DFT results

With GGA-PBEsol, we obtain for chalcopyrite AgGaS2 (I-42d) (initial space group Cc) an energy relative to the I-42d structure of 0.000 meV/atom.
Calculations on tetragonal SiS2 (P4_2/nmc) with LDA (VWN) (remark: doubtful: it includes the strain energy of another functional's geometry) yield an energy relative to the I-42d structure of 43.91 meV/atom.
Calculations on tetragonal ZnGeAs2 (P-4m2) with r²SCAN+D3(BJ) (remark: doubtful: it includes the strain energy of another functional's geometry) yield an energy relative to the I-42d structure of 27.11 meV/atom.